- B2 RuAl, As_Ru, doped with 3.7% arsenic: r2SCAN lattice constant a 2.988 Å, mean distance from the doped site to its 8 nearest neighbours 2.723 Å, change in volume per atom 0.623 %